Calculated properties

RPBE//r2SCAN+rVV10 run on β-Si3N4 (0001) surface with NH2 and NH densities of 6.0 and 6.0 nm⁻², respectively, reaction N-InMe2* + NH3 + NH3 → N-InMe(NH2)* + CH4 + NH3 (co-reactant's ligand exchange; following N-H* + InMe3 → N-InMe2* + CH4; the grafted In is bonded to one N and two NH2 of the surface), surface cell area 1.50 nm² (remark: not checked against measurements) finished: joint adsorption energy of the two molecules in the pre-reaction state, bound if negative = -0.16 eV, energy change on going from the separated reactants to the separated products = -0.54 eV, E(separated products, best site found) − E(separated reactants) = -0.66 eV, reaction energy from separated reactants to adsorbed products, before desorption = -0.61 eV, energy cost of releasing both volatile products from the surface into the gas phase = 0.07 eV